Simulation summary

Calculations on randomly placed Sc atoms on Al sites in Al-Sc compound Al3Sc (space group Pm-3m) (2.9 per 100 lattice sites, or 4% of the Al sites) with PBEsol yield a typical Sc–Sc NN distance of 3.82 angstrom, a typical dNN(Sc→Al) of 2.87 angstrom and a typical Al–Al NN distance of 2.88 angstrom.